Simulation summary

Compound; Symmetry; Functional; Magnetization M [μB/atom]
Ba2Bi2CuF14Zn; #15; r2SCAN; 0.05
CaCs2F12Pd3; #166; r2SCAN; 0.00
CoMn3O8; #186; r2SCAN+U; 0.67
F6InMnNa; #102; r2SCAN+U; 0.00
K3LiS6U2; #12; r2SCAN+rVV10; 0.33
CrLi3Mn3O8; #12; r2SCAN+U; 0.00
CMn4O13Sr5; #6; r2SCAN+U; 0.00
NiRb2S4Ta; #70; r2SCAN+rVV10; 0.12
AuCrPd4; #47; r2SCAN; 0.00
CsCrPuCl6; C2; r2SCAN+U; 0.00
V4MoSn; Cmmm; r2SCAN; 0.00
Al2C3Cr5; #166; r2SCAN; 0.00
CoCrLiO4; #15; r2SCAN+U; 0.00
Ba8S4Se3; #12; r2SCAN+rVV10; 0.06
Li2N4NpU; #119; r2SCAN; 0.00
AgMn4Se8Zn; #216; r2SCAN; 1.07
Mn3Na2PuS6; #12; r2SCAN; 0.00
Ag2Cl8NaTh; #10; r2SCAN+rVV10; 0.00
O3PuRb2; #12; r2SCAN; 0.67
BrCl3V; #11; r2SCAN+U+rVV10; 0.00
F5Fe3O; #31; r2SCAN+U; 0.00
CaCo4O8; #12; r2SCAN+U; 0.00
FLiNb2O6Yb; #119; r2SCAN; 0.03
Tl3Ce3US8; R-3m; r2SCAN+rVV10; 0.33